compound & symmetry & functional & result \\
\hline
Na$_{2}$VAs$_{2}$ & Ibam, #72 & r²SCAN & net moment 0.00 μB per atom \\
C$_{7}$H$_{4}$O$_{2}$ClF & P-1, #2 & r2SCAN+rVV10 & distance to the next valence band 0.00 eV \\
Cs$_{2}$Ag$_{2}$TiTe$_{4}$ & C222, #21 & r2SCAN+rVV10 & hole mass (along c) 0.66 m_e; hole mass (along b) 0.77 m_e; hole mass (along a) 0.81 m_e \\
Ba$_{2}$SrNpO$_{6}$ & P2$_{1}$/c, #14 & HSE & theoretical least direct gap 4.37 eV \\